First-principles data

* Br6 Li1 Rb2 Rh1 (P-3m1), +3% uniaxial deformation along [11-20], cell otherwise fixed: AM05 theoretical band gap 1.3 eV
* Al4 Cd1 P4 Se1 (R3m): HSE06 theoretical smallest direct gap 3.100 eV